Simulation summary

| crystal | symmetry | case | method | remark | result |
|---|---|---|---|---|---|
| SnClI | Pnma, orthorhombic | - | DFT (LDA) | doubtful | hole mass (harmonic mean over directions) 0.618 m_e |
| Ca2Sc2O5 | C2/m | - | DFT (r2SCAN) | doubtful | hole mass (harmonic mean over directions) 1.442 m_e |
| In3Ga4AlP8 | Pm | +6.75% shear strain between [100] and [010] | DFT (PBEsol) | - | hole mass (harmonic mean over directions) 0.195 m_e; energy relative to the unstrained cell 9.020 meV/atom; shear stress 1.941 GPa |
| Mg$_{2}$CuInS$_{4}$ | I-42m, tetragonal | - | r²SCAN-L | doubtful | hole mass (harmonic mean over directions) 0.871 m_e |
| potassium tetratitanate (K$_{2}$Ti$_{4}$O$_{9}$) | C2/m, monoclinic | uniaxial strain ε = +2.4% along [010] | DFT (PBEsol) | - | hole mass (harmonic mean over directions) 4.389 m_e; energy relative to the unstrained cell 4.082 meV/atom; uniaxial stress, positive in tension 4.133 GPa |
| C$_{18}$H$_{12}$ | C2/c, monoclinic | at a pressure of 1 GPa | r²SCAN+D3(BJ) | - | hole mass (harmonic mean over directions) 1.683 m_e |
| CH$_{7}$N$_{7}$O$_{4}$ | Pc, monoclinic | - | mTASK | doubtful | hole mass (harmonic mean over directions) 6.982 m_e |
| Zn$_{2}$Cd$_{3}$Se$_{3}$Te$_{2}$ | R3m, rhombohedral | - | DFT (r2SCAN) | - | hole mass (harmonic mean over directions) 0.281 m_e |
| ScPb2TaO6 | P4/mcc | - | AM05 | - | hole mass (harmonic mean over directions) 0.541 m_e |
| CClN | Pmmn | at 1.5 GPa | PBEsol+D3(BJ) | doubtful | hole mass (harmonic mean over directions) 2.184 m_e |
| TiSi2O6 | C2 | +1.2% uniaxial strain along [010] | rSCAN | - | hole mass (harmonic mean over directions) 2.816 m_e |
| orthorhombic lanthanum indate | - | +2.4% (001) biaxial strain, out-of-plane dimension fixed | DFT (r2SCAN) | - | hole mass (harmonic mean over directions) 1.159 m_e; energy relative to the unstrained cell 15.83 meV/atom; mean in-plane stress, positive in tension 7.438 GPa |
| Cs$_{2}$AuBi | Cmcm, orthorhombic | (100)-plane biaxial strain: +3% | GAM | doubtful | hole mass (harmonic mean over directions) 1.143 m_e |
| PbTiAs$_{2}$O$_{8}$ | C2/m, monoclinic | (010)-plane biaxial strain: +1.5% | MGGAC | - | hole mass (harmonic mean over directions) 1.325 m_e |
| Ge$_{4}$Se$_{3}$Te | Pm, monoclinic | - | optPBE-vdW | - | hole mass (harmonic mean over directions) 0.457 m_e |
| Ba$_{2}$Cl$_{3}$Br | P-3m1, trigonal | - | vdW-DF3-opt1 | - | hole mass (harmonic mean over directions) 1.061 m_e |